Crystal & Symmetry & Method & Result \\
\hline
ScIn17Al6O36 & P1 & HSE06 & computed E_gap with SO coupling 3.48 eV \\
Ba16Zr12Ti3GeO48 & Fm-3m & r²SCANh & computed E_gap with SO coupling 4.01 eV; mass density 6.26 g/cm3; formation energy with respect to competing phases 17 meV/atom \\
monoclinic gadolinium yttrium molybdenum oxide Gd7YMo12O48 & Cm, no. 8 & HSE06 & computed E_gap with SO coupling 5.05 eV \\
SrMg7Hg8Cd16Se32 & P-42m & HSEsol & computed E_gap with SO coupling 1.39 eV; mass density 5.74 g/cm3; formation energy with respect to competing phases 28 meV/atom \\